DFT results

SevenNet-0 (machine-learned potential) predicts that Li<sub>2</sub>HgGeS<sub>3</sub>Se (Cc) has a shear sound speed (polycrystalline) of 1.720 km/s and a θ<sub>D</sub> from elastic constants of 200.8 K.